amorphous HfO2 with 6.7 OH/nm², reaction O-H* + HfCp(NMe2)3 → O-Hf(C5H5)(NMe2)2* + HNMe2 (HfCp(NMe2)3 = (cyclopentadienyl)tris(dimethylamido)hafnium) at a full inhibitor layer of trimethoxy(propyl)silane (bound by Si(nPr)(OMe)3 + H* → SiC5H13O2* + CH4O; 2.5 per nm²), less one molecule per cell,, 1.19 nm² surface unit cell by r2SCAN+rVV10 (remark: one patch of a glass that a learned potential made) -> reacting H-N distance at the transition state 1.72 angstrom, reacting Hf-O distance at the transition state 2.65 angstrom, reacting O-H distance at the transition state 1.00 angstrom, reacting Hf-N distance at the transition state 2.14 angstrom